Calculations on SrBeSi (0001) in P6_3/mmc with DFT (r2SCAN) yield a workfunction of 1.92 eV.

Calculations on L12 LaPb3 (111) with DFT (PBE) yield a workfunction of 3.57 eV.

With DFT (r2SCAN), we obtain for the (001) surface of Sc3FeC4 in Immm (no spin) a workfunction of 2.20 eV.

With DFT (r2SCAN), we obtain for SrIrBe2 (0001) in R-3m a workfunction of 2.20 eV.